{"compound": "hexagonal Ga₃Ti₅B", "space_group": "P6₃/mcm", "method": "r2SCAN", "net magnetic moment μ [μ_B/atom]": 0.00}